Al3GaSe2S2, sheet by CHGNet 0.3.0 (machine-learned potential) → enthalpy of mixing from the two-dimensional end members Al$_{2}$SeS and Ga$_{2}$SeS of the same structure type 6.324 meV per atom